DFT results

SOGGA predicts that the Nb-Cu compound NbCu<sub>2</sub> [Immm, no. 71] has a lowest zone-center optical phonon frequency (negative if imaginary) of 127.7 1/cm.

PET-OMAD-S (machine-learned potential) gives Hg<sub>7</sub>S<sub>5</sub>Se<sub>2</sub> [R3m, no. 160] a lowest zone-center optical phonon frequency (negative if imaginary) of 13.75 1/cm.

r2SCAN predicts that the indium gallium thallium phosphide In<sub>3</sub>Ga<sub>2</sub>Tl<sub>2</sub>P<sub>7</sub> [R3m, no. 160] has a lowest zone-center optical phonon frequency (negative if imaginary) of 26.61 1/cm.

CHGNet 0.3.0 (machine-learned potential) gives Hf<sub>3</sub>CO<sub>2</sub> [Immm, no. 71] a lowest zone-center optical phonon frequency (negative if imaginary) of -74.98 1/cm.

PBEsol predicts that Ga<sub>2</sub>SeS [P2/m, no. 10] (remark: doubtful: it relaxed to a cell whose proportions differ from the given one's by over 8%) has a lowest zone-center optical phonon frequency (negative if imaginary) of 54.92 1/cm.

PBEsol predicts that ScGa2Al2N5 [R3m] (-1% biaxial strain in the (0001) plane) has a lowest zone-center optical phonon frequency (negative if imaginary) of 56.86 1/cm.

PBEsol predicts that Sn<sub>3</sub>Pb<sub>3</sub>S<sub>4</sub>Se<sub>2</sub> [P3m1, no. 156] (under uniaxial strain of +2% in the [0001] direction) has a lowest zone-center optical phonon frequency (negative if imaginary) of 30.35 1/cm.

r2SCAN predicts that In<sub>7</sub>P<sub>5</sub>As<sub>2</sub> [R3m, no. 160] has a lowest zone-center optical phonon frequency (negative if imaginary) of 28.92 1/cm.